a single Mg adatom on Al(111)
functional: RPBE
remark: the same calculation in r2SCAN+rVV10 missed its lab check on barriers
hopping barrier along the easiest diffusion direction: 0.027 eV

Sn adatom on Au(100)
functional: r2SCAN+rVV10
remark: this method missed its lab check on barriers
hopping barrier along the easiest diffusion direction: 0.744 eV

one adsorbed rhodium atom on a dimerized Si(100)-(2×1) surface whose dimer atoms each carry a single hydrogen atom
functional: HSE06//r2SCAN+rVV10
remark: the same calculation in r2SCAN+rVV10 missed its lab check on barriers; the adatom is metastable, as it's lower once it enters or rearranges the surface; it may sink or react before it hops; it lies within the top layers, so is no ordinary adatom
hopping barrier along the easiest diffusion direction: 0.567 eV
adatom migration barrier for hopping in the second most favorable direction: 1.108 eV

Bi/c-TaN(100) (single adatom, clean distorted surface)
functional: RPBE
remark: the same calculation in r2SCAN+rVV10 missed its lab check on barriers; a soft, vacancy-free slab, unlike the real crystal
hopping barrier along the easiest diffusion direction: 0.289 eV